According to GGA-PBEsol, ordered Cd0.25Zn0.75O(010) surface (Cm) (d_slab = 8.3 Å) has an E_vac − E_CBM of 4.96 eV.